First-principles data

Calculations on Os$_{In}$ in tetragonal In$_{2}$SbAs (P$\bar{4}$m2) with a hydrogen-like model (on r²SCAN+rVV10's band mass) (remark: a hydrogen-like estimate) yield a defect's donor level by HSE06, below the conduction-band bottom of 0.00 eV and a defect's deepest level by HSE06, from the nearer band edge of 0.00 eV.
With r2SCAN meta-GGA, we obtain for Zr15WO32 (I-42m) a computed band gap of 1.51 eV.
With r²SCAN+U, we obtain for monoclinic WNbO$_{5}$ (C2/c) a formation energy of -2.53 eV/atom.
With r²SCANh, we obtain for trigonal Sc$_{2}$YN$_{3}$ (P$\bar{3}$m1) a magnetic moment of 0.00 μB/atom.
With HSE06 hybrid DFT, we obtain for orthorhombic Zn$_{2}$SrAs$_{2}$ (Pnma) a computed band gap of 1.11 eV.
Calculations on monoclinic ZnCd$_{2}$Te$_{3}$ (Cc) with r2SCAN meta-GGA yield a formation energy of -0.57 eV/atom.
Calculations on In2Te (P-3m1) with r2SCAN meta-GGA yield a formation energy of -0.25 eV/atom. In experiments on In2Te (phase not stated), the formation enthalpy is -19 kcal/mol, or -0.275 eV/atom (298 K).
Calculations on CaBeO2 (P3121) with HSE06 hybrid DFT yield a computed band gap of 6.88 eV.
Calculations on orthorhombic Mg$_{2}$GeO$_{4}$ (magnesium orthogermanate) (Imma) with DD-RSH-CAM with spin-orbit coupling yield a computed band gap of 6.91 eV. Measurements on Mg2GeO4 (spinel, Fd-3m) find an optical gap of 5.1 eV (film, spectroscopic ellipsometry).
With r2SCAN meta-GGA, we obtain for tetragonal InScS$_{3}$ (I4$_{1}$/amd) a density-of-states mass of the electrons of 0.94 mₑ, a density-of-states mass of the holes of 6.21 mₑ, an electrons' least distance to the next band, among the states near their edge of 0.00 eV, an electron mass in the lightest direction of 0.47 mₑ, an electron mass in the heaviest direction of 5.64 mₑ and a distance from the electrons' edge to the other spin's of 0.00 eV.
With r2SCAN meta-GGA, we obtain for the (211) surface of Heusler Ni2HfAl (Fm-3m) (no spin) a work function of 3.87 eV.
Calculations on a single sulfur impurity atom in monoclinic Nb$_{2}$TaC$_{3}$ (C2/m) with r2SCAN meta-GGA yield a heat of solution of S on C's site of 0.88 eV, a heat of solution of S on C's site at saturation of 2.26 eV and a change of volume by one atom of S on C's site of 10.5 Å³.
With DD-RSH-CAM, as a correction to r²SCAN+rVV10, we obtain for the (0001) trigonal CsK$_{2}$ScP$_{2}$O$_{8}$ surface (P$\bar{3}$m1) an ionisation energy by DD-RSH-CAM of 7.84 eV and an electron affinity by DD-RSH-CAM of -1.13 eV.
With r2SCAN meta-GGA, we obtain for Cu2ZnSiSe2S2 (C2) a shear modulus of 35 GPa and a Young's modulus of 91 GPa.
With r2SCAN meta-GGA, we obtain for neutral V$_{Mg}$ in tetragonal ZnMg$_{3}$Te$_{4}$ (I$\bar{4}$2m) (Mg-rich) a formation energy of 4.24 eV.
With r2SCAN meta-GGA, we obtain for tetragonal Ga$_{3}$Fe$_{2}$ (I4/mmm) a largest atomic moment of 2.37 μB, a magnetisation of 0.00 T, a size of the spin polarisation at Fermi level of 0.00 % and a lead of parallel spins over the best other order of -42.5 meV per magnetic atom.
With RPBE, we obtain for the (114) tetragonal ZnAu$_{3}$Pd$_{4}$ surface (I4/mmm) an adsorption energy of whole H2S in RPBE of -0.36 eV.
With r²SCAN+rVV10, we obtain for the (10-1) surface of Ca3Ga2P4 (C2/c) an ionization potential of 4.15 eV.
Calculations on Ba3Sn2O7 (I4/mmm) with r2SCAN meta-GGA yield a volume of 15.5 Å³/atom.
With RPBE, we obtain for the (100) surface of VRu4Si3 (P4/mmm) (remark: on the VRu2Si side of (100)) a barrier to splitting gaseous H2 in RPBE of 0.00 eV.
Calculations on the (001) tetragonal Hf$_{5}$BN$_{4}$ surface (I4/m) with the study of adsorption in HSE06 (starting from r²SCAN's structures) yield an adsorption energy of H by HSE06 of -0.163 eV.
With r2SCAN meta-GGA, we obtain for orthorhombic CdNi$_{2}$Ba (Pmma) (remark: the magnetic order is undecided) a magnetic moment of 0.09 μB/atom.
With r2SCAN meta-GGA, we obtain for orthorhombic Rh$_{3}$Ca$_{2}$P$_{3}$ (Immm) a magnetic moment of 0.00 μB/atom.
With r2SCAN meta-GGA, we obtain for tetragonal SnCa$_{3}$Se$_{4}$ (P4/mmm) a volume of 26.5 Å³/atom.
With r²SCAN+rVV10, we obtain for neutral V$_{In}$ in rhombohedral Ti$_{4}$InSe$_{8}$ (R$\bar{3}$m) (In-rich) a formation energy of 0.44 eV.
With r2SCAN meta-GGA, we obtain for orthorhombic ZnCoZr (Cmcm) a volume of 15.2 Å³/atom.
With HSE06 with spin-orbit coupling where it matters, averaged at 300 K, over all directions, we obtain for cubic CdAl$_{2}$Se$_{4}$ (cadmium aluminum selenide) (Fd$\bar{3}$m) a mean hole mass in HSE06 of 0.95 mₑ.
Calculations on C$_{i}$ in cubic AlIn$_{3}$P$_{4}$ (P$\bar{4}$3m) with r²SCAN, against HSE06's band edges yield a defect's donor level, below the conduction-band bottom of 0.71 eV, a defect's acceptor level, above the valence-band top of 1.65 eV and a defect's deepest level, from the nearer band edge of 0.71 eV.
With HSE06 hybrid DFT, we obtain for tetragonal KInC$_{4}$N$_{4}$ (I4$_{1}$/a) a computed least direct gap of 7.67 eV and a computed band gap with spin-orbit coupling of 7.56 eV.
With r2SCAN meta-GGA, we obtain for D019 YAl3 (P63/mmc) a density of 3.59 g/cm³, an energy above competing phases of -27 meV/atom, a cohesive energy of 4.19 eV/atom and a states at Fermi level of 0.34 per eV per atom. Experiment gives YAl3 (hexagonal, high-temperature) a density of 3.6 g/cm³.
With the study of doping limits (r²SCAN, against HSE06's band edges), we obtain for rhombohedral KBS$_{2}$ (potassium metathioborate) (R$\bar{3}$c) a n-type doping limit below the conduction-band bottom of 0.88 eV.
Calculations on triclinic AgSi$_{29}$N$_{40}$ (P1) with HSEsol yield a formation energy of -1.14 eV/atom.